First-principles data

1. tetragonal Zr4CoSi (space group I422, no. 97): r2SCAN meta-GGA largest atomic moment 1.26 μB, magnetisation 0.00 T, size of the spin polarisation at Fermi level 0.0 %, lead of parallel spins over the best other order -59 meV per magnetic atom
2. tetragonal LiMg2MnTe4 (space group I-42m, no. 121): DFT (PBE) largest atomic moment 3.84 μB, magnetisation 0.18 T, size of the spin polarisation at Fermi level 100 %, lead of parallel spins over the best other order 37 meV per magnetic atom
3. orthorhombic LiCoMnO4 (space group Imma, no. 74): PBE+U largest atomic moment 2.79 μB, magnetisation 0.00 T, lead of parallel spins over the best other order -2 meV per magnetic atom
4. cubic TiVZnGa (space group F-43m, no. 216): r2SCAN meta-GGA largest atomic moment 2.48 μB, magnetisation 0.76 T, size of the spin polarisation at Fermi level 90 %, lead of parallel spins over the best other order 50.6 meV per magnetic atom
5. trigonal U3B2C (space group P3m1, no. 156): r2SCAN meta-GGA largest atomic moment 1.28 μB, magnetisation 0.00 T, size of the spin polarisation at Fermi level 0.0 %, lead of parallel spins over the best other order -12 meV per magnetic atom
6. NiFeO2(OH)2 (space group P1): r2SCAN+rVV10 largest atomic moment 2.94 μB, magnetisation 0.00 T, lead of parallel spins over the best other order -128 meV per magnetic atom
7. VF2 (space group P21212): r2SCAN+U+rVV10 (remark: the magnetic order is undecided) largest atomic moment 2.28 μB, magnetisation 0.00 T, lead of parallel spins over the best other order -30 meV per magnetic atom
8. SrMnZnAs2 (space group P-3m1): r2SCAN+rVV10 largest atomic moment 4.03 μB, magnetisation 0.00 T, lead of parallel spins over the best other order -322 meV per magnetic atom
9. Li7V2O2Br9 (space group Immm): r2SCAN+U+rVV10 largest atomic moment 1.53 μB, magnetisation 0.00 T, lead of parallel spins over the best other order -7 meV per magnetic atom
10. 1T-VI2: r2SCAN meta-GGA largest atomic moment 2.65 μB, magnetisation 0.00 T, lead of parallel spins over the best other order -2 meV per magnetic atom
11. monoclinic BaFe(SO4)2 (space group C2/m, no. 12): r2SCAN+U largest atomic moment 3.46 μB, magnetisation 0.00 T, lead of parallel spins over the best other order -1 meV per magnetic atom
12. rhombohedral Mo4CrB14 (space group R-3m, no. 166): DFT (PBE) largest atomic moment 1.65 μB, magnetisation 0.00 T, size of the spin polarisation at Fermi level 0.0 %, lead of parallel spins over the best other order -2 meV per magnetic atom
13. orthorhombic Mn3FeIr6 (space group Pmma, no. 51): r2SCAN meta-GGA largest atomic moment 3.51 μB, magnetisation 0.00 T, size of the spin polarisation at Fermi level 0.0 %, lead of parallel spins over the best other order -223 meV per magnetic atom
14. K2Ra2V3F12 (space group R-3m): r2SCAN+rVV10 (remark: the magnetic order is undecided) largest atomic moment 2.22 μB, magnetisation 0.13 T, lead of parallel spins over the best other order -33 meV per magnetic atom
15. cubic Fe2PdSi (space group F-43m, no. 216): r2SCAN meta-GGA largest atomic moment 3.01 μB, magnetisation 1.25 T, size of the spin polarisation at Fermi level 4 %, lead of parallel spins over the best other order 83 meV per magnetic atom
16. orthorhombic MgMnGa (space group Imma, no. 74): r2SCAN meta-GGA largest atomic moment 3.51 μB, magnetisation 0.00 T, size of the spin polarisation at Fermi level 0.0 %, lead of parallel spins over the best other order -20 meV per magnetic atom